DFT results

1. BiAg2AsSe4 (space group #74): DFT-r2SCAN density of states within about 0.4 eV of the Fermi energy 0.109 states/eV per atom